The reaction O-H* + HfCl4 → O-HfCl3* + HCl (first ligand exchange) on hydroxylated monoclinic-phase HfO2 (001), bridging OH site density 7.6 per nm² (1.06 nm² simulation cell) was studied in r²SCAN+rVV10 (remark: this method missed its lab check on barriers; a higher saddle may lie on the way; a lower path may exist; the saddle covers only a later part of the step), where its energy barrier measured from the adsorbed state equals 1.41 eV, its apparent barrier referenced to separated reactants equals -1.44 eV and its reverse reaction barrier relative to the adsorbed product state equals 0.63 eV.